Computed values

Crystal & Space group & Theory & Bulk modulus [GPa] \\
\hline
CdSiCl$_{6}$ & R$\bar{3}$ & PET-MAD-S 1.6 (machine-learned potential) & 35 \\
SrCd3Al2 & P6/mmm & SevenNet-0 (machine-learned potential) & 48 \\
Ag2AlGaS4 & I-42m & DFT (PBEsol) & 74 \\
ordered PtNiGe$_{0.5}$Si$_{0.5}$ & P4mm & MACE-MPA-0 (machine-learned potential) & 184 \\